Simulation summary

Formula; Theory; Remark; Result
WTe2 on GaGeTe; r²SCAN+rVV10 with HSE06 band edges; -; conduction-band edge of WTe₂ above that of GaGeTe 0.158 eV
V₃S (101) (I-42m) on a Rh (111) (Fm-3m) substrate, lattice match 2; r²SCAN+rVV10; -; "ideal work of separation (W_sep) 4.68 J/m²; minimum interfacial distance 2.17 Å; Φ(V₃S) − Φ(Rh) -1.03 eV"
Co₂Al₉ (001) (P2₁/c) on a Ba₂ZnN₂ (110) (I4/mmm) substrate; r²SCAN+rVV10; this method failed a lab check: work of separation; ideal work of separation (W_sep) 1.61 J/m²
Ni₂Ge (001) (Pnma) on a Cu (100) (Fm-3m) substrate, lattice match 2; r²SCAN+rVV10; -; "ideal work of separation (W_sep) 3.67 J/m²; minimum interfacial distance 2.36 Å; Φ(Ni₂Ge) − Φ(Cu) 0.227 eV"
film of PrScO₃ (101) (Pnma) on Ge (100) (Fd-3m), lattice match 3; r²SCAN+rVV10 with HSE06 band edges; 4f levels left out; "valence-band edge of PrScO₃ above that of Ge -3.10 eV; conduction-band edge of PrScO₃ above that of Ge 2.29 eV"
Fd-3m C(110) on Fm-3m ZrO2(110), fit 2; r²SCAN+rVV10; -; minimum interfacial distance 1.47 Å
BiInO₃ (010) (Pna2₁) on a BaBiO₃ (111) (C2/m) substrate, lattice match 2; r²SCAN+rVV10; -; "ideal work of separation (W_sep) 1.46 J/m²; minimum interfacial distance 2.16 Å; interface dipole 0.880 eV"
AgInTe₂ (110) (I-42d) on a BaTiO₃ (210) (P4mm) substrate, lattice match 2; r²SCAN+rVV10; -; "ideal work of separation (W_sep) 0.727 J/m²; minimum interfacial distance 2.11 Å; interface dipole 1.18 eV"